DFT results

At the r²SCAN level, the Ta4C3 (31-1) surface (C2/m) shows a vacuum work function of 3.69 eV.
At the r2SCAN+U level, mullite-type YMn2O5 shows a net spin moment of 0.00 μB per atom.